TASK gives a regular Si-Si bond with added 2 F near the interface of SiO2 on Si0.5Ge0.5(001) strained to Si (1.6 Å into the Si0.5Ge0.5 from interface 1) (remark: one site in one model; one charge is only metastable; its depth differs with its charge; the same calculation in HSE06 missed its lab check) an Et − Ev (+2/0), Si0.5Ge0.5 of -0.95 eV and an Et − Ev (+1/0), Si0.5Ge0.5 of -1.15 eV. TASK predicts that H_i near the HfO2/SiO2/Si0.5Ge0.5(001) interface (Si0.5Ge0.5 strained to Si) (in amorphous SiO2, 1.3 Å from interface 1, where the upper (001) face of Si0.5Ge0.5 meets SiO2, in charge state +1 bonded to 1 Si, in charge state -1 to 1 Si) (remark: one site in one model; a metastable level in HSE06; its rebonding leaves an atom further out short of a bond; not converged with the cell's size; the same calculation in HSE06 missed its lab check) has an Et − Ev (+1/0), Si0.5Ge0.5 of 0.00 eV. hybrid DFT (HSE06) predicts that V_Ge near the interface of Si0.5Ge0.5 grown pseudomorphically on Si(001) (located in Si0.5Ge0.5, interface 1 at a distance of 3.5 Å) (remark: one site in one model; this method missed its lab check) has an Et − Ev (-1/-2), Si0.5Ge0.5 of 0.42 eV.